First-principles data

Calculations on a surface Ru atom (bonded to 6 Al and 4 Ru, and to S of the adsorbate; 0.1 Å above the adsorbate-free surface's top heavy atom; one of 2 alike) beside intact adsorbed EtSH on pristine RuAl (110) facet (adsorbed at an areal density of 1.00/nm²) with RPBE ΔSCF on r2SCAN+rVV10 geometries (remark: its lab check passed, but had no case like this; at best metastable, as a reacted form is lower) yield a Ru 3d5/2 BE shift from the substrate signal of 0.20 eV.